r²SCAN+rVV10 run on rearranged form of bare C54-TiSi2(001), after adsorbing 0.6 N per nm², 1.57 nm² supercell (remark: a rebuilt layer, which a real surface needn't reach) finished: mean Bader charge before the modification (surface Ti bonded to 1 N of the added atoms) = 1.23 e, mean Bader charge after the modification (surface Ti bonded to 1 N of the added atoms) = 1.40 e, mean length of the intact back bonds to Si, Ti before the modification (surface Ti bonded to 1 N of the added atoms) = 2.649 Å, mean length of the intact back bonds to Si, Ti after the modification (surface Ti bonded to 1 N of the added atoms) = 2.686 Å
r²SCAN+rVV10 run on initially bare Au(111), after adsorbing 13.7 O per nm², 0.87 nm² cell (remark: a rebuilt layer, which a real surface needn't reach) finished: mean Bader charge before the modification (surface Au bonded to 2 O of the added atoms) = -0.03 e, mean Bader charge after the modification (surface Au bonded to 2 O of the added atoms) = 0.34 e, mean length of the intact back bonds to Au before the modification (surface Au bonded to 2 O of the added atoms) = 2.907 Å, mean length of the intact back bonds to Au after the modification (surface Au bonded to 2 O of the added atoms) = 3.013 Å
r²SCAN+rVV10 run on partially F-exchanged GaN(10-10) (4.1 NH2 per nm² replaced by F), originally with one NH2 on each top Ga and one H on each top N, 0.99 nm² supercell finished: mean Bader charge before the modification (surface Ga bonded to 1 F of the added atoms) = 1.69 e, mean Bader charge after the modification (surface Ga bonded to 1 F of the added atoms) = 1.79 e, mean length of the intact back bonds to N before the modification (surface Ga bonded to 1 F of the added atoms) = 1.954 Å, mean length of the intact back bonds to N after the modification (surface Ga bonded to 1 F of the added atoms) = 1.933 Å
r²SCAN+rVV10 run on surface obtained from clean α-Al2O3(1-102) by exchanging 4.1 O/nm² for 2 F apiece, 1.22 nm² supercell (remark: a rebuilt layer, which a real surface needn't reach) finished: mean Bader charge before the modification (surface Al bonded to 1 F of the added atoms) = 2.58 e, mean Bader charge after the modification (surface Al bonded to 1 F of the added atoms) = 2.60 e, mean length of the intact back bonds to O before the modification (surface Al bonded to 1 F of the added atoms) = 1.901 Å, mean length of the intact back bonds to O after the modification (surface Al bonded to 1 F of the added atoms) = 1.901 Å